Computed values

Compound & Symmetry & Method & Remark & Formation energy [eV/atom] \\
\hline
SrRu$_2$As$_2$ & I4/mmm & DFT-LDA & doubtful: it includes the strain energy of another functional's geometry & -0.67 \\
Al4PAs3 & Pm & MACE-MPA-0 (machine-learned potential) & - & -0.52 \\